DFT results

Crystal; System; Functional; Remark; Result
O-site Cl dopant in amorphous InGaZnO (In/Ga/Zn = 2/2/1); n-type limit (E_F at the CBM), references ½Cl2 and ½O2; r²SCAN; "a learned potential made the glass; not checked against measurements; some of its traps are shallow in r2SCAN, and may ionise in a larger cell"; standard deviation of the defect formation energy across sites (q = -1) 0.66 eV
V_O filled by two H in amorphous In-Ga-Zn-O, In:Ga:Zn = 2:1:1; n-type limit (E_F at the CBM), references ½O2 and ½H2; HSE06 (relaxed in HSE06); "a learned potential made the glass; not checked against measurements"; "standard deviation of the defect formation energy across sites (q = +2) 0.58 eV; standard deviation of the defect formation energy across sites (q = 0) 0.38 eV"
N on O's site in amorphous In-Zn oxide (In:Zn = 1:3); Fermi level at the conduction band minimum, against ½N2 and ½O2; HISS; "a learned potential made the glass; not checked against measurements, and a related check on crystals missed; a single hole may be bound too weakly"; standard deviation of the defect formation energy across sites (q = 0) 0.22 eV
interstitial H in a-InGaZnO4 at a reduced density of 4.75 g/cm³; E_F − E_CBM = 0, Δμ = 0 with respect to ½H2; DD-PBE0; "a learned potential made the glass; not checked against measurements; some of its traps are shallow in r2SCAN, and may ionise in a larger cell"; standard deviation of the defect formation energy across sites (q = -1) 0.37 eV
F on O's site in amorphous In-Zn oxide (In:Zn = 2:1); Fermi level at the conduction band minimum, against ½F2 and ½O2; HSE06 (relaxed in HSE06); "a learned potential made the glass; not checked against measurements; some sites trap no further electrons"; standard deviation of the defect formation energy across sites (q = +1) 0.29 eV
H at an interstitial site in amorphous In-Ga-Zn oxide (In:Ga:Zn = 1:3:6 at. ratio); E_F − E_CBM = 0, Δμ = 0 with respect to ½H2; HSE06 (relaxed in HSE06); "a learned potential made the glass; not checked against measurements"; "standard deviation of the defect formation energy across sites (q = +1) 0.22 eV; site-to-site standard deviation of the defect formation energy (q = -1, hydride only for q = -1) 0.33 eV"
Cl at an interstitial site in amorphous In-Ga-Zn oxide (In:Ga:Zn = 3:2:1 at. ratio); E_F − E_CBM = 0, Δμ = 0 with respect to ½Cl2; HISS; "a learned potential made the glass; not checked against measurements"; standard deviation of the defect formation energy across sites (q = -1) 0.50 eV
hydrogen interstitial (H_i) in amorphous In-Zn oxide with In:Zn = 1:1; E_F − E_CBM = 0, Δμ = 0 with respect to ½H2; DD-PBE0; "a learned potential made the glass; not checked against measurements; some of its traps are shallow in r2SCAN, and may ionise in a larger cell"; "standard deviation of the defect formation energy across sites (q = -1) 0.55 eV; site-to-site standard deviation of the defect formation energy (q = -1, hydride only for q = -1) 0.36 eV"